First-principles data

## amorphous Ga-Zn-O with Ga:Zn = 5:1, O atom (bonded to 3 Ga; 2.00 Å from the defect) at an O vacancy (charge +2; the missing O was bonded to 3 Ga; nearest metals Ga at 1.7 Å, Ga at 2.4 Å, Ga at 2.7 Å, Ga at 2.9 Å and Ga at 3.2 Å)
HSE06 on r2SCAN geometries results
remark: such values missed their lab check; a learned potential made the glass; the sign means little, as η is near 1
¹⁷O NMR quadrupolar coupling parameter C_Q: -5.09 MHz

## a-InGaZnO4 obtained at a quenching rate of 270 K ps⁻¹, O atom (neighbours Ga at 1.87 Å (which has 4 O), Zn at 1.99 Å (5 O), Zn at 2.03 Å (4 O), In at 2.29 Å (5 O)), 1 eV broadening applied, energies calibrated with the experimental ZnO peak, for defect-free quenched realization 8 after reorganising to a lower-energy structure
r2SCAN with a full core hole results
remark: such values missed their lab check; a learned potential made the glass
O K-edge XANES onset energy at σ = 0.25 Mb: 532.15 eV
intensity-weighted mean energy of the O K-edge absorption (528–548 eV): 538.38 eV
energy of the 1st of 4 peaks in the oxygen K-edge X-ray absorption spectrum: 533.4 eV
hν at the 2nd of 4 O K-edge absorption maxima: 536.1 eV
hν at O K-edge XAS peak 3 of 4: 537.8 eV
O K-edge NEXAFS peak position (4th of 4): 544.2 eV

## acid hydrolysis of the Si–O bond in the SiO2 cluster model Si(OSiH3)(OH)2-OSiH3 by aqueous H3O⁺, associative attack at 1 molar etchant, with 2 more water molecules included explicitly
DLPNO-CCSD(T)/CBS//B3LYP-D4 plus ωB97M-V/SMD solvation results
remark: this method missed its lab check; the change with temperature is unreliable; probably too high, as the hydronium must stay beside the bond
per-bond log10 TST rate (rate in s⁻¹) for 1 M etchant at T = 80 °C: -1.6
per-bond log10 TST rate (rate in s⁻¹) for 1 M etchant at T = 160 °C: -0.6

## beta-Ga2O3 in C2/m, Ca on Ga's site next to a vacancy of Ga, on the Ga site with 4 O neighbours at a mean 1.84 Å and the Ga site with 6 O neighbours at a mean 2.00 Å, net spin 2 μB at charge 0 and 1 μB at charge -1
DD-r2SCAN + one-dimensional multiphonon theory with HSE06 coupling results
remark: the same atoms are lower as another defect; the host also self-traps holes; from an extrapolated curve; depends on where the coupling is taken; such values missed their lab check badly, and real capture can be far faster
hole trapping cross-section at 300 K, direct multiphonon mechanism, trap charge -1 before capture: 1e-16 cm²

## transition state of the gas-phase protolysis RhCp(CO)2 + CH3SH → Rh(CH3S)(CO)2 + CpH, singlet reaction channel
ωB97X-D3(BJ) results
length of the Rh-C bond being cleaved: 2.35 angstrom
Mayer bond order for the Rh-C bond being cleaved: 0.60
length of the H-S bond being cleaved: 1.68 angstrom
Mayer bond order for the H-S bond being cleaved: 0.43
distance between the Rh and S atoms of the bond being made: 2.34 angstrom
Mayer bond order of the forming Rh-S bond: 0.68

## loss of one H atom from adsorbed CH2CCHCHCHCCH to the Rh(100) surface, leaving CHCCHCHCHCCH* and H*
optB88-vdW//rev-vdW-DF2 results
remark: the same calculation in rev-vdW-DF2 missed its lab check
Ea from the adsorbed reactant: 0.29 eV
energy of the activated complex relative to the reactant in the gas phase: -5.93 eV

## initially bare TiN(100), after adding 8.4 O per nm², one impact of a neutral 25 eV Ar atom, incident along the normal, aimed at a point 0.1 Å from the highest Ti atom, on a line that passes 0.10 Å from Ti at the top and 1.90 Å from O 0.2 Å above the top, slab at 0 K
r2SCAN+rVV10 on r2SCAN geometries results
remark: not checked against measurements; one trajectory, not a mean
reaction energy for initial slab + free projectile → relaxed slab + outgoing species at rest: 0.98 eV

## amorphous In-Ga-Zn oxide (In:Ga:Zn = 4:2:3), O atom (bonded to 1 In, 2 Ga and 1 Zn; 2.97 Å from the defect) at an O vacancy with one H 3.4 Å away (charge -1; as H on metal; the missing O was bonded to 1 In, 1 Ga and 2 Zn; the metals nearest to the vacant site are In at 1.4 Å, In at 2.1 Å, In at 2.1 Å, Zn at 3.0 Å and Ga at 3.4 Å)
HSE06 on r2SCAN geometries results
remark: such values missed their lab check; a learned potential made the glass; metals trap two of the electrons, and in HSE06 such forms are almost never as stable as charge +1
¹⁷O NMR quadrupolar coupling parameter C_Q: 2.89 MHz

## ordered AlSb0.75As0.25 in P-43m, #215, gadolinium substituting for aluminum (Gd_Al), ordered phase of the alloy
DD-RSH-CAM results
only stable charge state: 0.00 e

## MoN in Pnma, #62, bismuth substituting for molybdenum (Bi_Mo)
r2SCAN meta-GGA results
remark: not checked against measurements; the perfect host can distort, which makes this less sure
solution energy of Bi relative to bulk Bi and bulk Mo: 6.32 eV

## C5H5N/bare ZrN(100), molecular adsorption, coverage 0.73 nm⁻²
r2SCAN+rVV10 results
adsorbate net charge from Bader analysis: -1.32 e
adsorbate-induced work function change: 0.48 eV

## CuCl2(001) slab, reaction Cu(Me2amd)2* → Cu vacancy + Cu(Me2amd)2(g) (Me2amd = N,N'-dimethylacetamidinate) at a top Cu atom (originally bonded to 4 Cl), lateral cell area of 1.67 nm²
r2SCAN+rVV10 results
remark: not checked against measurements; a lower magnetic state may exist; a state is an ion pair, not a neutral adsorbed molecule; a state may be metastable; an electron also moves, which the equation doesn't show; its electronic state is in doubt
energy cost of releasing the etch product from the surface into the gas phase: 2.49 eV

## amorphous In-Ga-Zn oxide (In:Ga:Zn = 1:4:1), In atom (neighbours O at 2.08, 2.16, 2.20, 2.34 and 2.43 Å; H at 1.84 Å; nearest metal Ga at 3.19 Å; 1.84 Å from the defect) at an O vacancy holding one H (charge -1; as H on metal; the missing O was bonded to 1 In, 2 Ga and 1 Zn; nearest metals Zn at 2.1 Å, In at 2.2 Å, Ga at 2.2 Å, Ga at 2.8 Å and Zn at 3.1 Å)
HSE06 ΔSCF on r2SCAN geometries results
remark: not checked against measurements; a learned potential made the glass; it may ionize in a larger cell; metals trap two of the electrons, and in HSE06 such forms are almost never as stable as charge +1; without the cell's charged background, about 0.2 eV higher per unit of positive charge
In 3d core-level shift (CLS) from the mean In binding energy in the pristine film: -0.72 eV

## the gas-phase protolysis SiCl(CH3)3 + HBr → SiBrCl(CH3)2 + CH4
CCSD(T)//ωB97X-D3(BJ) results
H(products) − H(reactants) at 298 K: -94.2 kJ mol⁻¹

## wurtzite AlN in P63mc, C on N's site next to Hf on Al's site, in its lowest form at each charge
HSE06 hybrid DFT results
remark: a charge isn't stable at this strain; not checked against measurements
(0/-1) charge transition level above the VBM at +1.5% hydrostatic volume change: 5.527 eV
(0/-1) charge transition level above the VBM at +2% biaxial strain in the (001) plane: 5.338 eV

## amorphous In-Zn-O with In:Zn = 1:1, In atom (bonded to 6 O; 3.64 Å from the defect) at an O vacancy holding one H (charge +1; as H on metal; the missing O was bonded to 2 In and 2 Zn; nearest metals Zn at 1.9 Å, In at 2.1 Å, In at 2.2 Å, Zn at 2.3 Å and Zn at 3.0 Å)
r2SCAN meta-GGA results
remark: such values missed their lab check, which had only other elements; a learned potential made the glass
¹¹⁵In quadrupole coupling C_Q (eQV_zz/h): 145 MHz
asymmetry ηQ of the quadrupole coupling tensor: 0.54

## AlAs (F-43m) with Cd on 3.12% of the Al sites (6.8×10²⁰ cm⁻³), periodic array of neutral dopants, at the undoped r2SCAN lattice, no spin-orbit coupling
TASK on r2SCAN geometries results
remark: not checked against measurements
calculated Eg (undoped host): 2.451 eV

## amorphous In-Ga-Zn-O (In:Ga:Zn = 2:3:1), O atom (bonded to 1 Ga and 2 Zn; to 1 Ga and 3 Zn without the defect; 3.55 Å from the defect) at interstitial H (charge -1; as a hydroxyl; nearest metals In at 2.3 Å, Ga at 2.5 Å, Ga at 2.6 Å, Ga at 2.7 Å and Zn at 3.0 Å)
LAK on r2SCAN geometries results
remark: such values missed their lab check; a learned potential made the glass; metals trap two of the electrons, and in HSE06 such forms are almost never as stable as charge +1; includes a lasting rearrangement of the glass
¹⁷O NMR quadrupolar coupling parameter C_Q: 4.13 MHz

## alpha-AlF3 (01-12) slab with one surplus AlF3 formula unit on the surface, ligand transfer F* + BCl3 → Cl* + BFCl2, which hands Cl to the added Al atom (originally bonded to 5 F; already with 1 Cl in place of as many F), lateral cell area of 1.92 nm²
transition-state theory on r2SCAN+rVV10 results
remark: this method missed its lab check on barriers; a higher saddle may lie on the way; the barrier may be largely the molecule's release from another site; the saddle may be that of another motion
log10 of the gas-surface reaction rate per open site in s⁻¹ at 1 Torr and 250 °C, gas phase as the initial state: -1.9
log10 of the gas-surface reaction rate per open site in s⁻¹ at 1 Torr and 350 °C, gas phase as the initial state: -1.3
common logarithm of the elementary-step rate constant in s⁻¹ at 150 °C, referenced to the adsorbed state: -2.8
common logarithm of the elementary-step rate constant in s⁻¹ at 250 °C, referenced to the adsorbed state: 0.4
common logarithm of the elementary-step rate constant in s⁻¹ at 350 °C, referenced to the adsorbed state: 2.6

## nitrided 4H-SiC(11-20)/SiO2 stack, C atom (bonded to 1 H at 1.11 Å and 3 Si at 1.92 to 1.93 Å; bonded to the added H; 2.3 Å into the 4H-SiC from the interface) at interstitial H (charge +1; 3.3 Å into the 4H-SiC from the interface) in a stack
HSE06 hybrid DFT results
remark: one small model of the interface
q_C (IAO, ground state): -1.07 e

## clean germanium (100) surface with p(2×2) dimer buckling, band of the N-C stretch of CH2 bonded to C and N (2 modes per cell) at the reacting site after the step Hf(NEtMe)4 → Hf(NEtMe)3* + NEtMe*, lateral cell size 1.3 nm²
rev-vdW-DF2 results
remark: not checked against measurements; the product may have lower forms
IR intensity per cell from the dynamic dipole normal to the surface: 4.6 km/mol

## hydroxylated α-cristobalite SiO2(101) (single silanols, 4.9 OH/nm²), band of the O-H stretch of weakly hydrogen-bonded OH bonded to Si (the lower in wavenumber of 2 such; one mode per cell) at the reacting site before the step O-SiMe3* + ZrCl4 → O-ZrCl3* + SiMe3Cl (earlier: SiMe3(NMe2) binds at O-H and loses NMe2 as HNMe2), lateral cell size 1.6 nm²
r2SCAN+rVV10 results
remark: such values missed their lab check in r2SCAN+rVV10
ν̃_harm: 3696 cm-1
ω_harm (D in place of H): 2692 cm-1

## MgO, cobalt diffusing interstitially, path: the lowest for long-range travel, charge +1
HSE06 hybrid DFT results
remark: a rival form or path lies close; the supercell may bias an open shell's anisotropy; not checked against measurements
lowest eigenvalue of the saddle-point elastic dipole tensor relative to the orientation-averaged ground state (positive for lattice expansion): -13.1 eV
middle principal value of the elastic dipole difference between the transition state and the orientational average of the ground state, positive for expansion: 3.7 eV
largest principal value of the saddle-point elastic dipole tensor relative to the orientationally averaged ground-state dipole tensor (positive for lattice expansion): 11.3 eV

## the reaction Ru(C2H5)Cp(CO)2* → Ru(C2H5)Cp(CO)* + CO* on Ru(10-15) precovered with 11.8 H per nm², 1.69 nm² cell
harmonic transition-state theory on rev-vdW-DF2 results
remark: this method missed its lab check on clean surfaces' barriers; the saddle has no imaginary mode on a rigid slab; may be too fast, as any rise to the separated fragments isn't counted
log10 of the forward rate constant in s⁻¹ at 200 °C: 10.5
log10 of the forward rate constant in s⁻¹ at 300 °C: 10.9
log10 of the forward rate constant in s⁻¹ at 400 °C: 11.1
base-10 logarithm of the reaction probability per incident gas molecule at 300 °C, if not blocked by the layer: 0.0

## Bi(C6H4O7)(H2O)3⁻ (aq), pentagonal pyramidal, singlet, ligand bound by 1 alcohol O and 2 carboxyl O; ligand, in any protonation state: citrate
ωB97M-V/SMD//B3LYP-D4 with 12 explicit outer waters results
total outer-water charge (IAO): -0.32 e

## Mo2C in Pbcn, #60, Ta solute, element-rich limits at μi = μi(pure element) or where a vacancy formation energy reaches zero, other compounds neglected
r2SCAN meta-GGA results
remark: not checked against measurements
equilibrium activation energy for diffusion by the interstitial mechanism, relative to its most stable site (Mo-rich limit): 7.75 eV
equilibrium activation energy for diffusion by the interstitial mechanism, relative to its most stable site (C-rich limit): 8.00 eV

## monoclinic P21/c Hf0.5Zr0.5O2 co-doped with Zn (3.12%) and W (3.12%) on the cation sublattice, no applied stress, one SQS realization with cell contents Hf15Zr15ZnWO64
DFT-LDA results
remark: not checked against measurements
energy relative to the polar orthorhombic Pca2_1 phase: -40.6 meV per formula unit

## α-Al2O3 in R-3c, C on O's site next to La on Al's site, charge -1, spin 1/2, about C1 symmetry, nucleus: O with 3 Al at 1.80 to 1.93 Å and 1 La at 2.19 Å, 4.26 Å from the atom with the most spin
HSE06 hybrid DFT results
Fermi contact hyperfine coupling a_iso of ¹⁷O: -7.87 MHz
¹⁷O dipolar hyperfine coupling T (A∥ = a_iso + 2T): -2.49 MHz
electric quadrupole interaction constant eQV_zz/h of O-17: 3.59 MHz
asymmetry of the EFG tensor: 0.63
site spin magnetisation (Voronoi-cell integration): 0.014 electrons
s-orbital spin population in the atom's PAW sphere: 0.001 electrons

## reaction Al(C2H5)3* → Al(C2H5)2* + C2H5* on Al-terminated γ-TiAl(110) precovered with 8.8 CH3 per nm², simulation cell of 1.37 nm² in the surface plane
harmonic transition-state theory on RPBE//rev-vdW-DF2 results
remark: the surface itself rearranges; the layer has a lower arrangement that the search missed; the search may have missed a lower arrangement of the layer; may include a further rebuilding of the surface; the layer is metastable; may be too fast, as any rise to the separated fragments isn't counted; the reactant is unbound in this method, so this means little
log10 of the forward rate constant in s⁻¹ at 200 °C: -18.6
log10 of the forward rate constant in s⁻¹ at 300 °C: -13.6
log10 of the forward rate constant in s⁻¹ at 400 °C: -10.0

## IrO2 in P4_2/mnm, #136, calcium substituting for iridium (Ca_Ir)
r2SCAN meta-GGA results
remark: not checked against measurements
solution energy of Ca relative to bulk Ca and bulk Ir: -3.15 eV

## the fourth transition state in the aqueous cleavage of the Si-O bond of SiF3-OAl(OH)3⁻ (a cluster model of a silicate of Al) by HF with H3O⁺, 3 further explicit waters, etchant at 1 mol/L, its parts already together, associative path; at this point: H transfer
ωB97M-V/SMD//B3LYP-D4 results
Wiberg bond order between the central Si and the leaving O: 0.47
IAO atomic charge at the Si centre: 1.99 e
IAO charge q(O) of the leaving atom: -0.85 e

## amorphous In-Ga-Zn oxide (In:Ga:Zn = 1:3:2), O atom (bonded to 1 In, 1 Ga and 2 Zn; 3.74 Å from the defect) at interstitial H (charge +1; as a hydroxyl; nearest metals Ga at 2.5 Å, Ga at 2.5 Å, Ga at 3.3 Å, Zn at 3.4 Å and Ga at 3.5 Å)
HSE06 on r2SCAN geometries results
remark: such values missed their lab check; a learned potential made the glass; the sign means little, as η is near 1
¹⁷O NMR quadrupolar coupling parameter C_Q: -2.10 MHz